When CrGeS3 (R-3) is calculated with Boltzmann equation in r²SCAN+rVV10 (remark: without scattering by spins), the lattice thermal conductivity anisotropy κ_max/κ_min at room temperature (dispersion-corrected r2SCAN) is 9.1, the smallest principal value of the lattice thermal conductivity tensor at room temperature from the Boltzmann transport equation with r²SCAN is 3.11 W/m·K and the mean κ_lat at room temperature obtained by solving the phonon Boltzmann equation with r2SCAN force constants is 19.95 W/m·K.
When Pr4AgTe3 (Cmmm) is calculated with Boltzmann equation in r²SCAN+rVV10 (remark: without scattering by electrons; metallic, and in good metals electrons carry most of the heat; the lattice part leaves out scattering by electrons, so may be too high), the lattice thermal conductivity anisotropy κ_max/κ_min at room temperature (dispersion-corrected r2SCAN) is 1.04, the vdW-corrected r2SCAN phonon thermal conductivity κph in the direction of poorest heat conduction at room temperature is 10.5 W/m·K and the mean κ_lat at room temperature obtained by solving the phonon Boltzmann equation with r2SCAN force constants is 10.73 W/m·K.
We ran Boltzmann equation in r²SCAN+rVV10 on tin telluride (Sn3Te4) (R-3m) (remark: without scattering by electrons; metallic, and in good metals electrons carry most of the heat; the lattice part leaves out scattering by electrons, so may be too high) and found that its lattice thermal conductivity anisotropy κ_max/κ_min at room temperature (dispersion-corrected r2SCAN) is 4.32 and its smallest principal value of the lattice thermal conductivity tensor at room temperature from the Boltzmann transport equation with r²SCAN is 0.50 W/m·K.
When Hg2Ge2Sb3P (C2) is calculated with Boltzmann equation in r²SCAN+rVV10 (remark: without scattering by electrons; metallic, and in good metals electrons carry most of the heat; the lattice part leaves out scattering by electrons, so may be too high), the lattice thermal conductivity anisotropy κ_max/κ_min at room temperature (dispersion-corrected r2SCAN) is 1.23, the vdW-corrected r2SCAN phonon thermal conductivity κph in the direction of poorest heat conduction at room temperature is 0.66 W/m·K and the mean κ_lat at room temperature obtained by solving the phonon Boltzmann equation with r2SCAN force constants is 0.76 W/m·K.